Calculated properties

When CaPdAl (space group Pbcm) (r2SCAN structure, axes c < a < b) is calculated with LAK, the product ρλ of resistivity and mean free path (constant mean free path, along a) is 44.9 ×10⁻¹⁶ Ω m², the product ρλ of resistivity and mean free path (constant mean free path, along b) is 14.4 ×10⁻¹⁶ Ω m², the product ρλ of resistivity and mean free path (constant mean free path, along c) is 21.1 ×10⁻¹⁶ Ω m² and the product ρλ of resistivity and mean free path (constant mean free path, from the conductivity's mean over directions) is 21.5 ×10⁻¹⁶ Ω m².
We ran TASK on V_O near the Al2O3/Ge(001) interface (3.4 Å into the amorphous Al2O3 from interface 2, the lower (001) face of Ge against Al2O3, at a site bonded to 3 Al) (remark: one site in one model; shallow levels aren't counted; a nearby site is lower; a lower state of another sort isn't counted; includes a wider rearrangement of the stack; a lower structure may be missing) and found that its stable charge across the gap of Ge is 2 e.